Calculated properties

With HSE06 on r2SCAN geometries, we obtain for an O atom (bonded to 1 In, 1 Ga and 1 Zn; 2.63 Å from the defect) at an O vacancy (charge 0; the missing O was bonded to 1 In and 2 Ga; nearest metals Ga at 1.6 Å, In at 1.7 Å, Ga at 2.4 Å, Zn at 2.6 Å and In at 3.4 Å) in amorphous In-Ga-Zn-O (In:Ga:Zn = 3:1:1) (remark: such values missed their lab check; a learned potential made the glass; the sign means little, as η is near 1) a NQCC C_Q for ¹⁷O of -3.74 MHz.

Calculations on polar orthorhombic Hf0.5Zr0.5O2 (space group Pca2_1) with 12.5% of the cations replaced by Al and 12.5% by Ta (stress-free, one quasi-random Hf12Zr12Al4Ta4O64 cell) with r2SCAN+rVV10 yield a mean Bader charge on Al atoms of 2.60 e, a mean Bader charge on Hf atoms of 2.73 e, a mean Bader charge on Zr atoms of 2.69 e, a mean Bader charge on Ta atoms of 3.03 e and a mean Bader charge on O atoms of -1.37 e.

Calculations on Ir(EtCp)(cod) adsorbed on Ir(111) precovered with 3.7 NH per nm² (1.61 nm² cell, cod: 1,5-cyclooctadiene) with optB88-vdW//rev-vdW-DF2 (remark: the same calculation in rev-vdW-DF2 missed its lab check on clean surfaces; the search may have missed a lower arrangement of the layer; it binds differently on the clean surface) yield an E_ads − E_ads(clean surface), positive if weaker of 0.10 eV.

With harmonic transition-state theory on optB88-vdW//rev-vdW-DF2, we obtain for the reaction MoI* → Mo* + I* on Mo/N-terminated β-Mo2N(001) (remark: the same calculation in rev-vdW-DF2 missed its lab check on barriers) a log10 of the forward rate coefficient in s⁻¹ at 200 °C of 11.1, a log10 of the forward rate coefficient in s⁻¹ at 300 °C of 11.4, a log10 of the forward rate coefficient in s⁻¹ at 400 °C of 11.5 and a log10 of the reverse reaction rate per site in s⁻¹ at unit coverages and 300 °C of 9.8.

With HSE06, we obtain for Al on In's site with added H near the interface of amorphous HfO2 on amorphous In3GaZn2O8 (1.5 Å into the amorphous In3GaZn2O8 from interface 1) (remark: one site in one model; the passivant doesn't stay bonded at the defect; its depth differs with its charge; not checked against measurements) a hydrogen binding energy with respect to interstitial H 6.3 Å into amorphous In3GaZn2O8 (positive = bound), Fermi level in the middle of the amorphous In3GaZn2O8 band gap of 0.32 eV and a H binding energy relative to interstitial H 6.3 Å into a-In3GaZn2O8, positive if bound, EF at the CBM of a-In3GaZn2O8 of 0.32 eV.

Calculations on the gas-phase dissociative electron attachment e⁻ + AlMe2(GeH3) → AlMe2 + GeH3⁻ with ωB97M-V//ωB97X-D3(BJ) (remark: not checked against measurements) yield a 0 K thermochemical threshold energy of 1.39 eV.

With r2SCAN+rVV10, we obtain for an unsupported 6-cation-layer (010) slab cleaved from ferroelectric o-HfO2 (Pca21) (polar axis c, with 1 H2O taken up on each face per 26 Å² cell) (remark: not checked against measurements) a cation-plane spacing d(1–2), numbered from the outermost plane, mean of top and bottom of 2.293 Å, a cation-plane spacing d(2–3), numbered from the outermost plane, mean of top and bottom of 2.690 Å and a cation-plane spacing d(3–4), numbered from the outermost plane, mean of top and bottom of 2.317 Å.

With r2SCAN, we obtain for a Zn atom (with a share of the trapped electrons; neighbours O at 1.98, 2.04 and 2.04 Å; nearest metal Zn at 2.49 Å; 1.51 Å from the defect) at an O vacancy (charge 0; the missing O was bonded to 4 Zn; nearest metals Zn at 1.5 Å, Zn at 1.5 Å, Zn at 1.8 Å, Ga at 2.9 Å and Zn at 3.0 Å) in amorphous Ga-Zn oxide (Ga:Zn = 1:2) (remark: such values missed their lab check; a learned potential made the glass) a ⁶⁷Zn quadrupolar coupling constant C_Q of 8.5 MHz and an EFG tensor asymmetry of 0.61.

Calculations on the gas-phase silylation CoCp2 + SiH4 → Co(SiH3)Cp + CpH with transition-state theory with Eckart tunneling on PW6B95-D3(BJ)//ωB97X-D3(BJ) (remark: not checked against measurements; part of the path wasn't followed, so the barrier may be higher; needs a change of spin, so may be far slower) yield a log10 k∞ (cm³ molec⁻¹ s⁻¹, doublet PES, T = 100 °C) of -31.8, a log10 k∞ (cm³ molec⁻¹ s⁻¹, doublet PES, T = 200 °C) of -27.8, a log10 k∞ (cm³ molec⁻¹ s⁻¹, doublet PES, T = 300 °C) of -25.2 and a log10 k∞ (cm³ molec⁻¹ s⁻¹, doublet PES, T = 400 °C) of -23.3.

Calculations on the gas-phase reaction Ga(CF3)Cl2 → GaCl2 + CF3 with a collision-limit estimate on PBE0-D3(BJ) (remark: not checked against measurements) yield an upper-bound log10 k(p→∞) at 200 °C, with k in s⁻¹ of -10.4, an upper-bound log10 k(p→∞) at 300 °C, with k in s⁻¹ of -5.4 and an upper-bound log10 k(p→∞) at 400 °C, with k in s⁻¹ of -1.9.

With rev-vdW-DF2, we obtain for AbA-BcB-AbA-BcB-stacked 4-layer WS2 (sites lettered from the bottom, anions in capitals, doped by two symmetric gates, carriers at 300 K, atoms held fixed) (remark: not checked against measurements; rough if the carriers fill a light pocket) an EF − EV at p = 3×10¹³ cm⁻² of -93 meV, an EF − EV at p = 1×10¹³ cm⁻² of -23 meV, an EF − EV at p = 0.3×10¹³ cm⁻² of 20 meV, a Fermi energy minus conduction-band-edge energy for a 2D electron concentration of 0.3×10¹³ cm⁻² of -77 meV, a Fermi energy minus conduction-band-edge energy for a 2D electron concentration of 1×10¹³ cm⁻² of -44 meV and a Fermi energy minus conduction-band-edge energy for a 2D electron concentration of 3×10¹³ cm⁻² of -11 meV.

Calculations on the N_O defect in a-In-Ga-Zn-O with a cation ratio of In:Ga:Zn = 2:2:1 (at an O site originally bonded to In at 2.04 Å, In at 2.06 Å, In at 2.07 Å) with HSE06 (remark: a learned potential made the glass; not checked against measurements, and a related check on crystals missed; a single hole may be bound too weakly; one site in one model) yield an effective correlation energy U_eff of -0.07 eV.